Task: estimate the r²SCAN result for IrTl₂F₆ in I4/mmm, #139.
Answer: number of electrons in occupied 2p states per F atom 5.5 and barycentre of the filled part of the F 2p band referenced to the valence band edge Ev -4.53 eV

Task: estimate the r²SCAN result for Co₉MnWV in R3m, #160.
Answer: calculated Eg^SOC 0.00 eV